{"compound": "TaCs₂OBr₅", "space_group": "I4mm", "system": "under 4.5 GPa", "method": "HSE06", "theoretical E_gap [eV]": 2.72}
{"compound": "Al₅BNP₃As₂", "space_group": "Pm", "system": "(100) biaxial strain, ε_∥ = +2%, ε_⊥ = 0", "method": "CAM-B3LYP", "theoretical smallest direct gap [eV]": 3.616}
{"compound": "Zn₅NiTi", "space_group": "P4/mmm", "system": "(001) plane strained biaxially by +2.4%", "method": "PBEsol", "electronic density of states near the Fermi level (within about 0.2 eV) [states/eV per atom]": 0.396, "average in-plane stress (tensile positive) [GPa]": 1.939}
{"compound": "C₁₆H₁₆N₂Se₄", "space_group": "P1̄", "method": "rVV10", "remark": "doubtful", "harmonic mean of the directional hole effective masses [m_0]": 4.180}
{"compound": "La4CoAg2", "space_group": "C2/m", "system": "at 2 GPa", "method": "PBEsol", "a-axis lattice constant [Å]": 12.02, "unit-cell parameter b [Å]": 5.034, "unit-cell parameter c [Å]": 6.157, "density ρ [g/cm3]": 7.824, "average nearest-neighbour interatomic distance [Å]": 2.710, "minimum first-shell coordination distance d_min of Co [Å]": 2.529}
{"compound": "MoVF₆", "space_group": "R3̄", "method": "LDA", "remark": "doubtful: it includes the strain energy of another functional's geometry", "heat of formation [eV/atom]": -2.75}
{"compound": "AgRu₄Ir", "space_group": "P3m1", "system": "using the IrCo₄Ag cell parameters", "method": "HSE06", "electronic density of states near the Fermi level (within about 0.2 eV) [states/eV per atom]": 0.650}
{"compound": "Co₂RuMgC", "space_group": "P4/mmm", "system": "(001) plane strained biaxially by -1.5%", "method": "r2SCAN", "net magnetic moment μ [μ_B/atom]": 0.40}
{"compound": "C₁₂H₁₂Cl₁₂", "space_group": "P1̄", "method": "DSH", "theoretical E_gap [eV]": 8.15}
{"compound": "SnMnSe₄", "space_group": "P2/m", "system": "up-down-up-down spin configuration", "method": "rVV10", "net magnetic moment μ [μ_B/atom]": 0.00}
{"compound": "ZnCa₃O", "space_group": "Pm3̄m", "system": "(110) plane strained biaxially by +2%", "method": "HSE06", "theoretical E_gap [eV]": 0.00}
{"compound": "Al6PSb5", "space_group": "Pmmm", "method": "WC", "remark": "doubtful: it includes the strain energy of another functional's geometry", "heat of formation [eV/atom]": 0.15}